Calculated properties

With AM05, we obtain for CsSrBr3 (Pnma) a calculated electronic band gap of 4.37 eV.
With CHGNet 0.3.0 (machine-learned potential), we obtain for Mg2NbO3 (C2/m) a compression modulus of 200 GPa.